Calculated properties

Zr2Si2TeSe (space group P4mm) / r2SCAN / D(E) averaged from about 0.2 eV below to about 0.2 eV above EF: 0.132 states/eV per atom